1. TiNiCuGa (P4mm): PW91 density of states within about 0.2 eV of the Fermi level 0.516 states/eV per atom, mean Fermi velocity 3.613 10⁵ m/s
2. BiTaS4 (#187): PBE+D3(BJ) volume 21 Å³ per atom
3. zinc-blende GeC, -2% (001) biaxial strain: HSE06@PBE theoretical smallest direct gap 4.782 eV
4. Rb2TaNbO6 (Pm), on the lattice of K2TaNbO6: DFT (LDA) (remark: doubtful) hole mass (harmonic mean over directions) 1.403 m_e